First-principles data

crystal, symmetry, case, functional, result
CoPtCu5 intermetallic, "R3m, No. 160", -, r²SCAN, density of electronic states g(E) within roughly 0.2 eV on either side of the Fermi level 0.408 states/eV per atom; spin polarization P close to the Fermi level -24.69 %; maximum atom-resolved spin moment 1.976 μ_B
VNi5, C2/m, on the lattice of TiNi5, HSEsol, density of electronic states g(E) within roughly 0.2 eV on either side of the Fermi level 0.510 states/eV per atom
La4CoAg2 intermetallic, "C2/m, No. 12", P = 6 GPa, OFR2, density of electronic states g(E) within roughly 0.2 eV on either side of the Fermi level 0.930 states/eV per atom
WTi2Si2C5, "R3m, No. 160", P = 2.5 GPa, r²SCAN, density of electronic states g(E) within roughly 0.2 eV on either side of the Fermi level 0.322 states/eV per atom
Hf3Si2N, "P-3m1, No. 164", -, PBEsol, density of electronic states g(E) within roughly 0.2 eV on either side of the Fermi level 0.440 states/eV per atom
Ni2AgRu4 intermetallic, "Imm2, No. 44", -, r²SCAN-L, density of electronic states g(E) within roughly 0.2 eV on either side of the Fermi level 0.988 states/eV per atom
barium cobalt oxide BaCo3O4, "Cmmm, No. 65", -, r²SCAN, density of electronic states g(E) within roughly 0.2 eV on either side of the Fermi level 0.595 states/eV per atom; spin polarization P close to the Fermi level -70.90 %; maximum atom-resolved spin moment 1.700 μ_B
NbCo3Si4, R3, -, LDA (VWN), density of electronic states g(E) within roughly 0.2 eV on either side of the Fermi level 0.836 states/eV per atom
Ag4Bi intermetallic, "C2/m, No. 12", at the lattice parameters of Ag4Sn, optB86b-vdW, density of electronic states g(E) within roughly 0.2 eV on either side of the Fermi level 0.256 states/eV per atom
LiMgPdSn-type CrFeCoGe, -, (001) plane strained biaxially by -1.6%, r²SCAN+rVV10, density of electronic states g(E) within roughly 0.2 eV on either side of the Fermi level 0.537 states/eV per atom; average Fermi velocity 1.737 10⁵ m/s; spin polarization P close to the Fermi level 93.56 %; maximum atom-resolved spin moment 2.014 μ_B; atomic orbital magnetic moment (most magnetic element) -0.013 μ_B; E(ε) − E(0) 2.525 meV atom⁻¹
YbNiIn5, P4/mmm, -, SCAN+rVV10, density of electronic states g(E) within roughly 0.2 eV on either side of the Fermi level 0.325 states/eV per atom
Rh2NiAg3, C2/m, -, LDA, density of electronic states g(E) within roughly 0.2 eV on either side of the Fermi level 1.419 states/eV per atom; spin polarization P close to the Fermi level -23.55 %; maximum atom-resolved spin moment 0.277 μ_B
indium aluminum phosphide In2AlP3, "C2/m, No. 12", (001) plane strained biaxially by +2.25%, r²SCAN+rVV10, density of electronic states g(E) within roughly 0.2 eV on either side of the Fermi level 0.302 states/eV per atom; E(ε) − E(0) 6.305 meV atom⁻¹; direction-averaged in-plane stress σ_ip (positive for tension) 2.332 GPa
Sn3Ge2Si3, "P3m1, No. 156", P = 1 GPa, AM05+SOC, density of electronic states g(E) within roughly 0.2 eV on either side of the Fermi level 0.181 states/eV per atom
ScZr2Au3Al3, Amm2, -, r²SCAN, density of electronic states g(E) within roughly 0.2 eV on either side of the Fermi level 0.366 states/eV per atom
CoNi2CuSn4, P3m1, +3.38% shear strain between [0001] and [11-20], PBEsol, density of electronic states g(E) within roughly 0.2 eV on either side of the Fermi level 0.582 states/eV per atom; E(ε) − E(0) 4.539 meV atom⁻¹; shear stress component 2.536 GPa
PtB, I4/mmm, +5.4% shear strain between [110] and [001], PBEsol, density of electronic states g(E) within roughly 0.2 eV on either side of the Fermi level 0.098 states/eV per atom; E(ε) − E(0) 6.836 meV atom⁻¹; shear stress component 2.983 GPa
niobium vanadium phosphide NbV2P, "Cmcm, No. 63", (001) plane strained biaxially by -2%, PBEsol, density of electronic states g(E) within roughly 0.2 eV on either side of the Fermi level 0.592 states/eV per atom; E(ε) − E(0) 13.97 meV atom⁻¹; direction-averaged in-plane stress σ_ip (positive for tension) -8.341 GPa
Mn3FeAl4 intermetallic, "P4/mmm, No. 123", -, PBEsol, density of electronic states g(E) within roughly 0.2 eV on either side of the Fermi level 0.748 states/eV per atom; spin polarization P close to the Fermi level -51.12 %; maximum atom-resolved spin moment 2.017 μ_B
WCu8 intermetallic, "I4/mmm, No. 139", at the lattice parameters of WIr8, PBEsol, density of electronic states g(E) within roughly 0.2 eV on either side of the Fermi level 0.729 states/eV per atom
ZrCuAl intermetallic, "P-62m, No. 189", -, OFR2, density of electronic states g(E) within roughly 0.2 eV on either side of the Fermi level 0.407 states/eV per atom
TiZn7 intermetallic, "Fm-3m, No. 225", -, PBEsol, density of electronic states g(E) within roughly 0.2 eV on either side of the Fermi level 0.695 states/eV per atom
BaPt3Si, P4/nmm, -, PBEsol+SOC, density of electronic states g(E) within roughly 0.2 eV on either side of the Fermi level 0.268 states/eV per atom
P3Se2S2, "C2/m, No. 12", -, PBEsol, density of electronic states g(E) within roughly 0.2 eV on either side of the Fermi level 0.324 states/eV per atom